| crystal | symmetry | system | functional | remark | result |
|---|---|---|---|---|---|
| Au5Ag | P-62m | (10-10) surface, 17.2 Å film | r2SCAN | - | density of states within about 0.2 eV of the Fermi level 0.275 states/eV per atom |
| GaInAuCa | C2/m, monoclinic | - | BEEF-vdW | - | density of states within about 0.2 eV of the Fermi level 0.317 states/eV per atom |
| Sn₂AgSe₃ | Immm, orthorhombic | (010) facet, film 5.7 angstroms in thickness | r2SCAN-L | doubtful | density of states within about 0.2 eV of the Fermi level 0.442 states/eV per atom |
| GaCoTi₂ | P4/mmm, tetragonal | - | r2SCAN | - | density of states within about 0.2 eV of the Fermi level 1.044 states/eV per atom; mean Fermi velocity 1.971 10⁵ m/s |
| Mn₂MoB₄ | Immm, orthorhombic | (100) facet, film 7.5 angstroms in thickness | BEEF-vdW | - | density of states within about 0.2 eV of the Fermi level 0.451 states/eV per atom; spin polarisation near the Fermi level -11.43 %; largest spin moment on one atom 2.668 μB |
| CuZnOS | P3m1 | - | PBEsol | - | density of states within about 0.2 eV of the Fermi level 0.425 states/eV per atom; mean Fermi velocity 3.556 10⁵ m/s |
| GaPd₂Ba | Pmmn, orthorhombic | (010) facet, film 13.9 angstroms in thickness | optPBE-vdW | - | density of states within about 0.2 eV of the Fermi level 0.487 states/eV per atom |
| CoTi₄Ge₃ | I4/mcm, tetragonal | (101) facet, film 6.6 angstroms in thickness | r2SCAN+rVV10 | - | density of states within about 0.2 eV of the Fermi level 0.986 states/eV per atom |
| Ir₅Ru₄V₄ | I4/m, tetragonal | (101) facet, film 10.5 angstroms in thickness | PBEsol | - | density of states within about 0.2 eV of the Fermi level 1.005 states/eV per atom |
| Pd₆Pt₂Nb | C2/m, monoclinic | (001) facet, film 11.8 angstroms in thickness | SCAN+rVV10 | - | density of states within about 0.2 eV of the Fermi level 0.943 states/eV per atom |
| PtTe₂ | P6₃mc, hexagonal | - | LDA (VWN) | - | density of states within about 0.2 eV of the Fermi level 0.350 states/eV per atom |
| Ti4Pd4Au3 | I4/mmm | (101) surface, 9.9 Å film | r2SCAN | - | density of states within about 0.2 eV of the Fermi level 0.923 states/eV per atom |
| Zn₂ZrY | P4/mmm, tetragonal | (110) facet, film 4.8 angstroms in thickness | HISS | - | density of states within about 0.2 eV of the Fermi level 0.919 states/eV per atom |
| BaTeSe | Imm2, orthorhombic | - | HISS | - | density of states within about 0.2 eV of the Fermi level 0.184 states/eV per atom |
| Mg4Au3As | R-3m | (10-10) surface, 4.0 Å film | HSE06 | - | density of states within about 0.2 eV of the Fermi level 0.223 states/eV per atom |
| NiLaGeN | P4/nmm, tetragonal | - | PBEsol | - | density of states within about 0.2 eV of the Fermi level 0.508 states/eV per atom; shear modulus (Hill average) 62.52 GPa; Young's modulus (Hill average) 163.1 GPa; elastic constant C11 189.4 GPa; elastic constant C12 101.4 GPa; elastic constant C13 104.5 GPa |